Calculated properties

gas-phase reaction CoCl2(NMe3) → CoCl2 + NMe3 / a collision-limit estimate on ωB97M-V//PBE0-D3(BJ) (remark: not checked against measurements) / log10 of an upper bound on the high-pressure rate constant in s⁻¹ (200 °C): 3.8 / log10 of an upper bound on the high-pressure rate constant in s⁻¹ (300 °C): 6.1 / log10 of an upper bound on the high-pressure rate constant in s⁻¹ (400 °C): 7.7
gas-phase reaction Ag(acac) → Ag + acac, acac: acetylacetonato / a collision-limit estimate on ωB97M-V//PBE0-D3(BJ) (remark: not checked against measurements) / log10 of an upper bound on the high-pressure rate constant in s⁻¹ (200 °C): -9.9 / log10 of an upper bound on the high-pressure rate constant in s⁻¹ (300 °C): -5.2 / log10 of an upper bound on the high-pressure rate constant in s⁻¹ (400 °C): -1.9
gas-phase reaction FeI3 → FeI2 + I / a collision-limit estimate on r2SCAN-D4//PBE0-D3(BJ) (remark: not checked against measurements) / log10 of an upper bound on the high-pressure rate constant in s⁻¹ (200 °C): -4.8 / log10 of an upper bound on the high-pressure rate constant in s⁻¹ (300 °C): -1.2 / log10 of an upper bound on the high-pressure rate constant in s⁻¹ (400 °C): 1.3
gas-phase reaction AlH2(NHtBu) → AlH2 + NHtBu / a collision-limit estimate on ωB97M(2)//PBE0-D3(BJ) (remark: not checked against measurements) / log10 of an upper bound on the high-pressure rate constant in s⁻¹ (200 °C): -28.8 / log10 of an upper bound on the high-pressure rate constant in s⁻¹ (300 °C): -20.4 / log10 of an upper bound on the high-pressure rate constant in s⁻¹ (400 °C): -14.6
gas-phase reaction [SnH2]2 → 2 SnH2 / a collision-limit estimate on PBE0-D3(BJ) (remark: not checked against measurements) / log10 of an upper bound on the high-pressure rate constant in s⁻¹ (200 °C): -1.1 / log10 of an upper bound on the high-pressure rate constant in s⁻¹ (300 °C): 2.0 / log10 of an upper bound on the high-pressure rate constant in s⁻¹ (400 °C): 4.2
the gas-phase reaction AsCl2(OtBu) → AsCl2 + OtBu / a collision-limit estimate on CCSD(T)//PBE0-D3(BJ) (remark: not checked against measurements) / log10 of an upper bound on the high-pressure rate constant in s⁻¹ (200 °C): -14.4 / log10 of an upper bound on the high-pressure rate constant in s⁻¹ (300 °C): -8.4 / log10 of an upper bound on the high-pressure rate constant in s⁻¹ (400 °C): -4.3
gas-phase reaction Hf(SiH3)(NMe2)3 → Hf(NMe2)3 + SiH3 / a collision-limit estimate on ωB97M-V//PBE0-D3(BJ) (remark: not checked against measurements) / log10 of an upper bound on the high-pressure rate constant in s⁻¹ (200 °C): -15.3 / log10 of an upper bound on the high-pressure rate constant in s⁻¹ (300 °C): -9.4 / log10 of an upper bound on the high-pressure rate constant in s⁻¹ (400 °C): -5.3
gas-phase reaction [GaMe2(SH)]2 → 2 GaMe2(SH) / a collision-limit estimate on ωB97M-V//PBE0-D3(BJ) (remark: not checked against measurements) / log10 of an upper bound on the high-pressure rate constant in s⁻¹ (200 °C): 7.4 / log10 of an upper bound on the high-pressure rate constant in s⁻¹ (300 °C): 9.6 / log10 of an upper bound on the high-pressure rate constant in s⁻¹ (400 °C): 11.1
the gas-phase reaction AsH2(tBu) → AsH2 + tBu / a collision-limit estimate on ωB97M-V//PBE0-D3(BJ) (remark: not checked against measurements) / log10 of an upper bound on the high-pressure rate constant in s⁻¹ (200 °C): -6.5 / log10 of an upper bound on the high-pressure rate constant in s⁻¹ (300 °C): -2.0 / log10 of an upper bound on the high-pressure rate constant in s⁻¹ (400 °C): 1.1
gas-phase reaction [InCl2(OMe)]2 → 2 InCl2(OMe) / a collision-limit estimate on r2SCAN-D4//PBE0-D3(BJ) (remark: not checked against measurements) / log10 of an upper bound on the high-pressure rate constant in s⁻¹ (200 °C): -5.2 / log10 of an upper bound on the high-pressure rate constant in s⁻¹ (300 °C): -0.7 / log10 of an upper bound on the high-pressure rate constant in s⁻¹ (400 °C): 2.4
the gas-phase reaction ScCl3(OH2) → ScCl3 + H2O / a collision-limit estimate on ωB97M-V//PBE0-D3(BJ) (remark: not checked against measurements) / log10 of an upper bound on the high-pressure rate constant in s⁻¹ (200 °C): 3.1 / log10 of an upper bound on the high-pressure rate constant in s⁻¹ (300 °C): 5.4 / log10 of an upper bound on the high-pressure rate constant in s⁻¹ (400 °C): 7.0
gas-phase reaction [AlMeCl2]2 → 2 AlMeCl2 / a collision-limit estimate on r2SCAN-D4//PBE0-D3(BJ) (remark: not checked against measurements) / log10 of an upper bound on the high-pressure rate constant in s⁻¹ (200 °C): 4.4 / log10 of an upper bound on the high-pressure rate constant in s⁻¹ (300 °C): 6.8 / log10 of an upper bound on the high-pressure rate constant in s⁻¹ (400 °C): 8.5
gas-phase reaction ReI → Re + I / a collision-limit estimate on CCSD(T)//PBE0-D3(BJ) (remark: not checked against measurements; a ground state's spin is unsure) / log10 of an upper bound on the high-pressure rate constant in s⁻¹ (200 °C): -6.7 / log10 of an upper bound on the high-pressure rate constant in s⁻¹ (300 °C): -3.1 / log10 of an upper bound on the high-pressure rate constant in s⁻¹ (400 °C): -0.6
the gas-phase reaction B(NH2)(NMe2)2 → B(NMe2)2 + NH2 / a collision-limit estimate on ωB97M-V//PBE0-D3(BJ) (remark: not checked against measurements) / log10 of an upper bound on the high-pressure rate constant in s⁻¹ (200 °C): -38.8 / log10 of an upper bound on the high-pressure rate constant in s⁻¹ (300 °C): -28.7 / log10 of an upper bound on the high-pressure rate constant in s⁻¹ (400 °C): -21.7
gas-phase reaction [Hf(OH)4]2 → 2 Hf(OH)4 / a collision-limit estimate on CCSD(T)//PBE0-D3(BJ) (remark: not checked against measurements) / log10 of an upper bound on the high-pressure rate constant in s⁻¹ (200 °C): 4.4 / log10 of an upper bound on the high-pressure rate constant in s⁻¹ (300 °C): 7.4 / log10 of an upper bound on the high-pressure rate constant in s⁻¹ (400 °C): 9.4
the gas-phase reaction MoO2Cl2(NH2Me) → MoO2Cl2 + MeNH2 / a collision-limit estimate on PBE0-D3(BJ) (remark: not checked against measurements) / log10 of an upper bound on the high-pressure rate constant in s⁻¹ (200 °C): 9.3 / log10 of an upper bound on the high-pressure rate constant in s⁻¹ (300 °C): 10.9 / log10 of an upper bound on the high-pressure rate constant in s⁻¹ (400 °C): 12.0
gas-phase reaction W(NEtMe)5 → W(NEtMe)4 + NEtMe / a collision-limit estimate on ωB97M-V//PBE0-D3(BJ) (remark: not checked against measurements) / log10 of an upper bound on the high-pressure rate constant in s⁻¹ (200 °C): 1.0 / log10 of an upper bound on the high-pressure rate constant in s⁻¹ (300 °C): 4.5 / log10 of an upper bound on the high-pressure rate constant in s⁻¹ (400 °C): 6.8
gas-phase reaction CFCl3 → CCl3 + F / a collision-limit estimate on r2SCAN-D4//PBE0-D3(BJ) (remark: not checked against measurements) / log10 of an upper bound on the high-pressure rate constant in s⁻¹ (200 °C): -28.9 / log10 of an upper bound on the high-pressure rate constant in s⁻¹ (300 °C): -20.7 / log10 of an upper bound on the high-pressure rate constant in s⁻¹ (400 °C): -15.0
gas-phase reaction GeMe3(SiH3) → GeMe2(SiH3) + Me / a collision-limit estimate on CCSD(T)//PBE0-D3(BJ) (remark: not checked against measurements) / log10 of an upper bound on the high-pressure rate constant in s⁻¹ (200 °C): -16.8 / log10 of an upper bound on the high-pressure rate constant in s⁻¹ (300 °C): -10.6 / log10 of an upper bound on the high-pressure rate constant in s⁻¹ (400 °C): -6.3
gas-phase reaction SeI → Se + I / a collision-limit estimate on r2SCAN-D4//PBE0-D3(BJ) (remark: not checked against measurements; spin-orbit coupling is treated only roughly) / log10 of an upper bound on the high-pressure rate constant in s⁻¹ (200 °C): -7.9 / log10 of an upper bound on the high-pressure rate constant in s⁻¹ (300 °C): -4.0 / log10 of an upper bound on the high-pressure rate constant in s⁻¹ (400 °C): -1.2
gas-phase reaction W(CO)5(N2) → W(CO)4(N2) + CO / a collision-limit estimate on r2SCAN-D4//PBE0-D3(BJ) (remark: not checked against measurements) / log10 of an upper bound on the high-pressure rate constant in s⁻¹ (200 °C): -2.9 / log10 of an upper bound on the high-pressure rate constant in s⁻¹ (300 °C): 0.8 / log10 of an upper bound on the high-pressure rate constant in s⁻¹ (400 °C): 3.5
gas-phase reaction Hf(OH) → Hf + OH / a collision-limit estimate on ωB97M(2)//PBE0-D3(BJ) (remark: not checked against measurements; spin-orbit coupling is treated only roughly) / log10 of an upper bound on the high-pressure rate constant in s⁻¹ (200 °C): -43.7 / log10 of an upper bound on the high-pressure rate constant in s⁻¹ (300 °C): -33.4 / log10 of an upper bound on the high-pressure rate constant in s⁻¹ (400 °C): -26.2
gas-phase reaction HfCl3(NHEt) → HfCl3 + NHEt / a collision-limit estimate on ωB97M(2)//PBE0-D3(BJ) (remark: not checked against measurements) / log10 of an upper bound on the high-pressure rate constant in s⁻¹ (200 °C): -28.7 / log10 of an upper bound on the high-pressure rate constant in s⁻¹ (300 °C): -20.4 / log10 of an upper bound on the high-pressure rate constant in s⁻¹ (400 °C): -14.6
gas-phase reaction TaCl4(NMe2) → TaCl3(NMe2) + Cl / a collision-limit estimate on ωB97M(2)//PBE0-D3(BJ) (remark: not checked against measurements) / log10 of an upper bound on the high-pressure rate constant in s⁻¹ (200 °C): -23.6 / log10 of an upper bound on the high-pressure rate constant in s⁻¹ (300 °C): -16.6 / log10 of an upper bound on the high-pressure rate constant in s⁻¹ (400 °C): -11.6
gas-phase reaction LaCp3(NH3) → LaCp3 + NH3 / a collision-limit estimate on PBE0-D3(BJ) (remark: not checked against measurements) / log10 of an upper bound on the high-pressure rate constant in s⁻¹ (200 °C): 8.8 / log10 of an upper bound on the high-pressure rate constant in s⁻¹ (300 °C): 10.1 / log10 of an upper bound on the high-pressure rate constant in s⁻¹ (400 °C): 11.1
gas-phase reaction Sc(OtBu)3 → Sc(OtBu)2 + OtBu / a collision-limit estimate on r2SCAN-D4//PBE0-D3(BJ) (remark: not checked against measurements) / log10 of an upper bound on the high-pressure rate constant in s⁻¹ (200 °C): -32.1 / log10 of an upper bound on the high-pressure rate constant in s⁻¹ (300 °C): -23.2 / log10 of an upper bound on the high-pressure rate constant in s⁻¹ (400 °C): -16.9
the gas-phase reaction [MgPh2]2 → 2 MgPh2 / a collision-limit estimate on PBE0-D3(BJ) (remark: not checked against measurements) / log10 of an upper bound on the high-pressure rate constant in s⁻¹ (200 °C): 3.0 / log10 of an upper bound on the high-pressure rate constant in s⁻¹ (300 °C): 5.9 / log10 of an upper bound on the high-pressure rate constant in s⁻¹ (400 °C): 8.0
gas-phase reaction MoCp(allyl)(CO)2 → MoCp(allyl)(CO) + CO / a collision-limit estimate on CCSD(T)//PBE0-D3(BJ) (remark: not checked against measurements; a ground state's spin is unsure) / log10 of an upper bound on the high-pressure rate constant in s⁻¹ (200 °C): -3.4 / log10 of an upper bound on the high-pressure rate constant in s⁻¹ (300 °C): 0.4 / log10 of an upper bound on the high-pressure rate constant in s⁻¹ (400 °C): 3.1
gas-phase reaction MoCl3(NMe2)2 → MoCl3(NMe2) + NMe2 / a collision-limit estimate on r2SCAN-D4//PBE0-D3(BJ) (remark: not checked against measurements) / log10 of an upper bound on the high-pressure rate constant in s⁻¹ (200 °C): -1.4 / log10 of an upper bound on the high-pressure rate constant in s⁻¹ (300 °C): 2.2 / log10 of an upper bound on the high-pressure rate constant in s⁻¹ (400 °C): 4.8
gas-phase reaction InMe2(CH2Ph) → InMe2 + CH2Ph / a collision-limit estimate on ωB97M(2)//PBE0-D3(BJ) (remark: not checked against measurements) / log10 of an upper bound on the high-pressure rate constant in s⁻¹ (200 °C): -5.5 / log10 of an upper bound on the high-pressure rate constant in s⁻¹ (300 °C): -1.1 / log10 of an upper bound on the high-pressure rate constant in s⁻¹ (400 °C): 2.0
the gas-phase reaction CrO2H2 → CrO2H + H / a collision-limit estimate on PBE0-D3(BJ) (remark: not checked against measurements) / log10 of an upper bound on the high-pressure rate constant in s⁻¹ (200 °C): -4.9 / log10 of an upper bound on the high-pressure rate constant in s⁻¹ (300 °C): -1.0 / log10 of an upper bound on the high-pressure rate constant in s⁻¹ (400 °C): 1.7
the gas-phase reaction MoO3 → MoO2 + O / a collision-limit estimate on r2SCAN-D4//PBE0-D3(BJ) (remark: not checked against measurements) / log10 of an upper bound on the high-pressure rate constant in s⁻¹ (200 °C): -47.5 / log10 of an upper bound on the high-pressure rate constant in s⁻¹ (300 °C): -36.1 / log10 of an upper bound on the high-pressure rate constant in s⁻¹ (400 °C): -28.1